Computed values

YIr3B2 (P6/mmm), DFT-r2SCAN optimised crystal structure by DFT-r2SCAN -> mean Fermi velocity 6.14 ×10⁵ m/s
MgO (Fm-3m), cleavage on the (210) plane, cut between atomic planes 0.94 Å apart, with Mg and O outermost on both sides by PBEsol on rescaled r2SCAN geometries (remark: not checked against measurements) -> relaxed work of separation (both faces together, in the 1×1 cell) 3.49 J/m², rigid work of separation (both faces together, unrelaxed) 4.01 J/m², peak traction (in rigid separation, estimated at r2SCAN's peak opening) 27.5 GPa